Formula & Space group & Case & Method & Remark & Result \\
\hline
CaAgCu4 & F-43m & - & DFT (LDA) & - & DOS within ~0.4 eV of E$_{F}$ 0.409 states/eV per atom \\
K2AuBr4 & P4/mmm & neutral Au vacancy, 28-atom cell & r2SCAN+D3(BJ) & - & DOS within ~0.4 eV of E$_{F}$ 0.275 states/eV per atom \\
Co$_{3}$Si & Cmcm, #63 & - & r2SCAN+rVV10 & - & net magnetization 0.85 μ_B/atom \\
MnPtSeS3 & Pm & - & r2SCAN+rVV10 & not the ground state & formation enthalpy -0.62 eV/atom \\
Ba$_{3}$Ti$_{2}$MoO$_{9}$ & P$\bar{3}$m1, #164 & neutral Ti monovacancy, vs. pure elements, 30 atoms/cell & hybrid DFT (HSE06) & doubtful: it includes the strain energy of another functional's geometry & defect formation energy 4.93 eV \\
(010) FeSb$_{2}$ surface & Pnnm, #58 & film 16.1 angstroms in thickness & DFT-PBEsol & - & surface energy σ 1.23 J/m^2 \\
(11$\bar{2}$0) PtPd$_{2}$Ni$_{4}$ surface & R3m, #160 & film 5.3 angstroms in thickness & EAM (force field) & - & surface energy σ 2.01 J/m^2 \\
Tl2MoO4 & C2 & Ca substituting for Tl (6-fold site), 1 in 8 & DFT (r2SCAN) & - & mean distance between the dopant and its 6 nearest neighbours 2.368 Å; relative change in volume per atom -2.831 % \\
(100) InAl$_{4}$As$_{3}$Sb$_{2}$ surface & C2, #5 & film 9.4 angstroms in thickness & MVS & - & calculated bandgap energy 1.10 eV \\
(101) NbPd surface & P4/mmm, #123 & film 6.9 angstroms in thickness & PET-MAD-S 1.6 (machine-learned potential) & - & surface energy σ 2.23 J/m^2 \\
(110) NaCl-type CeN surface & - & film 8.8 angstroms in thickness & DFT (r2SCAN) & - & mean NN distance 2.363 Å; extent of the slab's atomic coordinates along the surface normal 7.049 Å; smallest interatomic separation 2.301 Å \\
NbAu$_{4}$Ag & P4/mmm, #123 & - & optB88-vdW & - & DOS within ~0.4 eV of E$_{F}$ 0.498 states/eV per atom \\